Calculated properties

According to r²SCAN+rVV10, orthorhombic Ca₃Rh₂Bi₃ in Cmcm has a permittivity at 633 nm (ε1) of 0.58 and a permittivity at 633 nm (ε2) of 14.
According to r²SCAN+rVV10, K2Er2PaS6 in C2/m (remark: 4f levels left out) has an energy above hull of 25 meV/atom, a density of 4.57 g/cm³, a net moment without 4f moments of 1 μB per formula unit and a formation energy with spin-orbit coupling of -2.093 eV/atom.
According to r2SCAN meta-GGA, CoNiPt2 in P4/mmm has a field gradient Vzz (Co) of -4.48 ×10²¹ V/m², a field gradient's asymmetry (Co) of 0.00, a quadrupole coupling size (Co) of 45.5 MHz, a highest NQR line (Co) of 9.76 MHz, a field gradient Vzz (Ni) of 1.96 ×10²¹ V/m² and a field gradient's asymmetry (Ni) of 0.00.
According to r2SCAN meta-GGA, tetragonal SrCa₂RhIn in P4/mmm has a nearest neighbours (Rh–In) of 2.68 Å, a nearest neighbours (Ca–Rh) of 2.71 Å and a nearest neighbours (Sr–Ca) of 3.81 Å.